Computed values

According to ωB97M-V//ωB97X-D3(BJ), the gas-phase dissociation AlH2(SiMe3)⁻ → AlH(SiMe3) + H⁻ (remark: not checked against measurements) has a dissociation energy at 0 K of 3.31 eV. According to rev-vdW-DF2//r2SCAN+rVV10, the reaction Hf(NMe2)4 → C8H23HfN4* + H* (by C-H scission; Hf(NMe2)4 = tetrakis(dimethylamido)hafnium) at a full inhibitor layer of butanethiol (bound by BuSH → C4H9S* + ½ H2; 6.1 per nm²), less one molecule per cell, on pristine Cu(111) (1.48 nm² cell) (remark: not checked against measurements; a product has no bond to the surface, and might desorb) has a reaction energy (from the separated reactants to the adsorbed products) of 0.85 eV. At the TASK level, oxygen vacancy with incorporated hydrogen near the interface between amorphous HfO2 and the amorphous In2O3 beneath it (0.0 Å into the amorphous HfO2 from interface 1) (remark: one site in one model; shallow levels aren't counted; the passivant doesn't stay bonded at the defect; includes a wider rearrangement of the stack; its depth differs with its charge) shows a stable charge with the Fermi level at the VBM of amorphous In2O3 of 3 e and a stable charge with the Fermi level at the CBM of amorphous In2O3 of 1 e. According to r2SCAN+rVV10, tetrakis(dimethylamido)titanium adsorbed on a full inhibitor layer of acetylacetone (enol) (bound by Hacac → C5H7O2* + ½ H2; 2.5 per nm²), less one molecule per cell, on pristine Ru(0001) (1.57 nm² cell) has a shortest distance from the molecule's H to the surface's Ru of 2.37 Å, a height of the precursor's Ti above the undisturbed layer's top heavy atom of 2.6 Å and a net Bader charge of the adsorbed molecule of 0.02 e. At the ωB97M-V/C-PCM//B3LYP-D4 with no outer waters level, ligand exchange between [CrO2F2(OH)]⁻ and HF yielding [CrO2F3]⁻ and H2O in aqueous solution (remark: not checked against measurements, and ωB97M-V/SMD's mean absolute error on binding constants is 8.1 log units) shows a log10 of the equilibrium constant at 25 °C of 5.2. At the a collision-limit estimate on r2SCAN-D4//PBE0-D3(BJ) level, the gas-phase reaction In(NMe2)(OH)2 → In(OH)2 + NMe2 (remark: not checked against measurements) shows a log10 of an upper bound on the high-pressure rate constant in s⁻¹ (200 °C) of -1.9, a log10 of an upper bound on the high-pressure rate constant in s⁻¹ (300 °C) of 1.8 and a log10 of an upper bound on the high-pressure rate constant in s⁻¹ (400 °C) of 4.3. According to B2GP-PLYP-D3(BJ)//ωB97X-D3(BJ), the electron-induced loss of a singly charged bromine cation from gas-phase RhCl2Br leaving neutral RhCl2 and 2 free electrons (remark: not checked against measurements; a ground state's spin is unsure) has a thermochemical threshold energy at 0 K of 13.55 eV. According to rev-vdW-DF2, a single Cu-for-Ta substitution 3.3 Å deep in the N-terminated ε-TaN(10-11) slab (remark: this method missed its lab check on pure metals) has a substitution energy (Cu taken from solid Cu, Ta returned to solid Ta) of 3.72 eV. At the optB88-vdW//rev-vdW-DF2 level, the Co(0001)-mediated dissociation CoO(Me-amd)_ad → Co(Me-amd)_ad + O_ad (Me-amd: N,N'-dimethylacetamidinate) (remark: the same calculation in rev-vdW-DF2 missed its lab check) shows an activation barrier from the adsorbed reactant of 0.99 eV. At the r2SCAN+rVV10 level, the reaction Si-H* + MoO2Cl2 → Si-(MoO2Cl2·H)* on OH- and H-passivated Si(100)-(2×1) with one of each on every dimer and the OH groups lined up on a single side of the row (1.18 nm² cell) (remark: not checked against measurements) shows a reaction energy (from the separated reactants to the adsorbed products) of -0.83 eV. According to DLPNO-CCSD(T)/CBS//B3LYP-D4 plus ωB97M-V/SMD solvation, the aqueous cleavage of the Si-Si bond of SiH(SiH3)F-SiH3 (a cluster model of silicon) by OH⁻ (3 further explicit waters, etchant at 1 mol/L, associative path) (remark: this method missed its lab check; in ωB97M-V/SMD it lies below a neighboring minimum, so is no barrier from that side) has a Gibbs energy of the first transition state relative to the separated reactants (Si-O forms and 2 H transfers, 25 °C) of 39.2 kJ/mol and a Gibbs energy of the third transition state relative to the separated reactants (H transfer, 25 °C) of -2.0 kJ/mol. According to LAK on r2SCAN geometries, an H atom (neighbours Zn at 1.73 Å (which has 3 O), In at 1.90 Å (5 O); nearest O at 2.74 and 2.83 Å) at an O vacancy holding one H (charge 0; as H on metal; the missing O was bonded to 3 In; nearest metals In at 1.9 Å, In at 2.1 Å, In at 2.5 Å, Zn at 2.6 Å and In at 3.6 Å) in amorphous In-Ga-Zn oxide (In:Ga:Zn = 3:1:1) (remark: not checked against measurements; a learned potential made the glass; this form is never the stable one in HSE06) has an isotropic ¹H hyperfine coupling of 117 MHz, a principal ¹H hyperfine value (smallest in size) of 113 MHz, a principal ¹H hyperfine value (middle in size) of 115 MHz and a principal ¹H hyperfine value (largest in size) of 123 MHz. According to HSE06 hybrid DFT, interstitial N in ZnGaInO4 in P2/m (Ga and Zn ordered in rows, charge +2, spin 1/2, about Cs symmetry, nucleus: O with 1 N at 1.36 Å and 1 Ga at 1.95 Å, 1.36 Å from the atom with the most spin) has a net p spin on the atom (in its PAW sphere) of 0.083 electrons. At the ωB97M-V//r2SCAN+rVV10 level, ZrCl4 adsorbed on a-Si3N4 with an areal density of 4.3 per nm² for NH2 and 4.3 per nm² for NH (1.16 nm² cell) (remark: not checked against measurements; one patch of a glass that a learned potential made; the slab has a lower form) shows a molecular adsorption energy (negative if bound) of -2.28 eV. According to B2GP-PLYP-D3(BJ)//ωB97X-D3(BJ), the loss of F⁻ from SeF6 on gas-phase electron attachment to leave neutral SeF5 (remark: not checked against measurements) has a thermochemical threshold energy at 0 K of 0.29 eV. According to LAK on r2SCAN geometries, an O atom (bonded to 1 Ga and 2 Zn; 2.60 Å from the defect) at interstitial H (charge -1; as H on metal; nearest metals Ga at 1.6 Å, Zn at 1.9 Å, Zn at 2.6 Å, Ga at 2.7 Å and Ga at 3.1 Å) in amorphous In-Ga-Zn oxide (In:Ga:Zn = 1:3:6) (remark: such values missed their lab check; a learned potential made the glass; usually not the lowest form at this charge) has a quadrupole coupling C_Q of ¹⁷O of 2.87 MHz. According to r2SCAN+rVV10, WF6 adsorbed on the clean GaN(10-10) surface (coverage 1.01 per nm², intact) (remark: not checked against measurements; partly dissociated, with a bond stretched by over 18%) has an adsorption energy (negative if bound) of -2.60 eV. At the HSE06 on r2SCAN geometries level, a Zn atom (bonded to 4 O; 3.84 Å from the defect) at interstitial H (charge +1; as a hydroxyl; nearest metals Ga at 2.4 Å, Zn at 2.5 Å, Ga at 3.2 Å, In at 3.3 Å and In at 3.6 Å) in amorphous In-Ga-Zn oxide (In:Ga:Zn = 1:1:2) (remark: such values missed their lab check; a learned potential made the glass) shows a quadrupole coupling C_Q of ⁶⁷Zn of -23.9 MHz. At the RPBE level, Mo self-diffusion along the coincidence interface of Mo(110) with bcc Ta(110) (matched at 9:8 surface cells, rotated by 19.5°, Ta strained by 1.1% and 1.1%) (remark: the same calculation in r2SCAN missed its lab check; an idealized interface; metastable, as the host can rebuild around the defect; the defect probably lies lower away from the interface; an atom of the conductor has entered the other material) shows a migration barrier of the Mo self-interstitial (along [-111]) of 0.20 eV and a migration barrier of the Mo self-interstitial (along [1-12]) of 0.20 eV. At the DFT-LDA level, polar orthorhombic (Pca21) ZrO2 with Al on 6.25% of the cation sites and compensating vacancies on 1.56% of the O sites ((111) film at +2% biaxial strain, one quasi-random Zr30Al2O63 cell, uniform polarization reversal with oxygen crossing the cation planes, through Pbcm) (remark: not checked against measurements; the polar phase is strongly distorted) shows a switching barrier of 152.9 meV per formula unit, an energy of the reversed state relative to the start, with the dopants left in place of 13.4 meV per formula unit and a spontaneous polarization (half the charge switched along c) of 80.1 μC/cm². According to optB86b-vdW, a van der Waals stack of two oppositely oriented ZrSe2 monolayers in the AbC AcB arrangement (at -2% biaxial strain, sites lettered from the bottom, anions in capitals) (remark: not checked against measurements; rough, as the gap is nearly or fully closed) has an electrostatic potential step (vacuum above minus below) of 86.2 mV, an interlayer shear mode of rigid layers of 13.4 cm-1, an interlayer breathing mode of rigid layers of 32.2 cm-1 and a mean electrostatic potential at the upper layer's atoms minus the lower's of 71.4 mV. At the ωB97M-V/C-PCM//B3LYP-D4 level, the aqueous cleavage of the Si-O bond of Si(OH)3-OB(OH)3⁻ (a cluster model of borosilicate glass) by F⁻ (3 further explicit waters, etchant at 1 mol/L, associative path) (remark: this method missed its lab check; continuum solvation is poor at so high a charge) shows a Gibbs energy barrier at 25 °C (largest rise from the reactants or any minimum reached first) of 73.9 kJ/mol and a log10 of the Eyring rate per bond in s⁻¹ (25 °C, 1 mol/L of etchant) of -0.2. According to ωB97M-V/SMD//B3LYP-D4, the first transition state in the aqueous cleavage of the Si-N bond of Si(OH)3-NHCH3 (a cluster model of SiCN) by water (helped by H3PO4) (3 further explicit waters, etchant at 1 mol/L, associative path; at this point: Si-O forms) has a Si-N Wiberg bond order (bond to the leaving group) of 0.49, an intrinsic atomic orbital charge on the central Si of 1.88 e, an intrinsic atomic orbital charge on the leaving N of -0.63 e and a Si-O Wiberg bond order (forming bond) of 0.21. According to rev-vdW-DF2 on r2SCAN+rVV10 geometries, one Ti adatom on free-standing monolayer 1H-MoS2 with a 21.8° pentagon-heptagon tilt boundary containing Mo-Mo bonds (remark: the same calculation in r2SCAN+rVV10 missed its lab check) has a binding energy (at its deepest site, against the free atom, positive if bound) of 6.01 eV, an energy relative to the free atom (at the transition state for passing through) of -4.97 eV, an energy relative to an adatom on the pristine sheet (at its deepest site) of -3.30 eV and an energy relative to an adatom on the pristine sheet (at the transition state for passing through) of -2.26 eV. According to CCSD(T)//ωB97X-D3(BJ), the gas-phase dissociation Pd(allyl)F → PdF + allyl (remark: not checked against measurements) has a bond dissociation energy at 0 K of 3.07 eV. At the PBE0-D3(BJ)//ωB97X-D3(BJ) level, gaseous MoF2Cl⁺ (triplet, cation of: chlorodifluoromolybdenum) (remark: the singlet is spin-contaminated, so the true gap is probably about twice this) shows an electronic energy of the singlet relative to the triplet of 0.30 eV. At the harmonic transition-state theory on r2SCAN+rVV10//rev-vdW-DF2 level, the reaction Al(acac)Cl* → AlCl* + acac* on Al-terminated RuAl(100) (acac: acetylacetonate) (remark: the same calculation in rev-vdW-DF2 missed its lab check on barriers) shows a log10 of the forward rate constant in s⁻¹ (200 °C) of -9.4, a log10 of the forward rate constant in s⁻¹ (300 °C) of -5.2, a log10 of the forward rate constant in s⁻¹ (400 °C) of -2.2 and a log10 of the backward rate constant in s⁻¹ (300 °C, per site at unit coverages) of 13.1. At the r2SCAN (VASP) level, Al on Ge's site at the intrinsic stacking fault on (111) in Ge in Fd-3m (charge 0, with its carrier, as in a heavily doped crystal) shows a relaxation volume (far from the fault) of 2.1 Å³. According to CCSD(T)//PBE0-D3(BJ), the gas-phase reaction BiMe → Bi + Me (remark: not checked against measurements) has a bond dissociation enthalpy at 298 K of 162.3 kJ/mol. According to r2SCAN + T-matrix and Boltzmann transport, Au on the Al site in corundum (Al2O3) (charge +2, no free-carrier scattering, 1e20 defects/cm³, averaged over directions) (remark: this method missed its lab check on dopants that give free carriers; the defect's scattering is probably a little low; may not be converged in the phonon mesh) has a lattice thermal conductivity at 300 K (with only the defect's force-constant change) of 34.9 W/(m K). At the transition-state theory on rev-vdW-DF2//r2SCAN+rVV10 (no better than guessing on published processes) level, the initial uptake of bis(ethylcyclopentadienyl)ruthenium after the inhibitor trimethoxy(propyl)silane (100 Pa; a layer with a one-molecule gap in each cell wherever it stays) on adsorbate-free Ru(0001) against model SiOCH (methylated a-SiO2, 2.8 Si-bound CH3 and 1.4 OH per square nanometre) (precursor at 10 Pa) (remark: this method missed its lab check on sticking probabilities; first steps on ideal surfaces, not a film's selectivity; one patch of a glass that a learned potential made; the slab may have a lower form; this approach missed its lab check on selectivity; uptake on SiOCH may be too high) shows a log10 of the uptake rate on Ru(0001) over that on SiOCH (250 °C) of 17.8 and a log10 of the uptake rate on Ru(0001) over that on SiOCH (350 °C) of 15.0. According to r2SCAN-D4//ωB97X-D3(BJ), the gas-phase dissociative electron attachment e⁻ + FeCp(NH2) → Fe(NH2)⁻ + Cp (remark: not checked against measurements) has a thermochemical threshold energy at 0 K of 2.63 eV.